[rev-vdW-DF2] decomposition of surface-bound RhCl(PF3)2 to surface-bound Rh(PF3)2 and Cl on Rh(111) with 10.2 coadsorbed O atoms per nm², surface cell area 1.57 nm² (remark: the barrier may be too high, as the path starts above the reactants' lowest state): length of the breaking Rh-Cl bond in the transition state = 3.50 Å, magnitude of the imaginary frequency at the transition state in the rigid-slab approximation = 39 cm^-1, q_Bader(ads) at the TS = 0.12 e, ΔE_ZPE‡ for the forward reaction = -0.02 eV